First-principles data

Crystal, Case, Method, Remark, "ΔE_B(Zn 1s, initial state) with respect to the pristine-film Zn average [eV]", Defect-induced initial-state shift in the Zn 1s binding energy of the same atom [eV]
amorphous In-Zn-O with In:Zn = 1:2, "Zn atom (neighbours O at 1.88, 1.99 and 2.00 Å; H at 1.68 Å; nearest metal Zn at 2.80 Å; 1.68 Å from the defect) at an O vacancy with two H 4.3 Å away (charge 0; as two H on metals; the missing O was bonded to 4 In; the metals nearest to the vacant site are In at 2.2 Å, In at 2.7 Å, In at 2.7 Å, In at 2.9 Å and Zn at 3.0 Å)", DFT (r2SCAN), not checked against measurements; a learned potential made the glass; includes a lasting rearrangement of the glass; with the core hole its sign may differ, 0.30, 0.00
amorphous InGaZnO_x (In/Ga/Zn molar ratio 3/2/1), "Zn atom (bonded to 4 O; 3.39 Å from the defect) at an O vacancy holding one H (charge -1; as H on metal; the missing O was bonded to 2 In and 1 Ga; nearest metals In at 1.9 Å, In at 2.1 Å, Ga at 2.4 Å, Ga at 3.3 Å and Ga at 3.4 Å)", DFT (r2SCAN), "not checked against measurements; a learned potential made the glass; it may ionize in a larger cell; metals trap two of the electrons, and in HSE06 such forms are almost never as stable as charge +1; without the cell's charged background, about 0.2 eV higher per unit of positive charge; with the core hole its sign may differ", 0.22, 0.07
amorphous InGaZnO_x (In/Ga/Zn molar ratio 1/1/4), "Zn atom (bonded to 4 O; 3.88 Å from the defect) at interstitial H (charge -1; as a hydroxyl; nearest metals Zn at 2.3 Å, Zn at 2.7 Å, Zn at 2.7 Å, Ga at 2.8 Å and In at 2.8 Å)", DFT (r2SCAN), "not checked against measurements; a learned potential made the glass; metals trap two of the electrons, and in HSE06 such forms are almost never as stable as charge +1; includes a lasting rearrangement of the glass; without the cell's charged background, about 0.2 eV higher per unit of positive charge; with the core hole its sign may differ", 0.18, 0.23
low-density non-crystalline InGaZnO4 (mass density 5.24 g/cm³), "Zn atom (with a share of the trapped electrons; neighbours O at 1.95, 2.00 and 2.27 Å; nearest metal Ga at 2.35 Å; 2.57 Å from the defect) at interstitial H (charge -1; as a hydroxyl; nearest metals Zn at 2.6 Å, In at 2.7 Å, Ga at 3.4 Å, Ga at 3.5 Å and Zn at 3.6 Å)", DFT (r2SCAN), "not checked against measurements; a learned potential made the glass; metals trap two of the electrons, and in HSE06 such forms are almost never as stable as charge +1; includes a lasting rearrangement of the glass; without the cell's charged background, about 0.2 eV higher per unit of positive charge; with the core hole its sign may differ", 0.96, 0.91